crystal  method  surface energy per unit area [J m⁻²]
alpha-Ba2ZrF8 (0 1 1)  r²SCAN+rVV10  0.63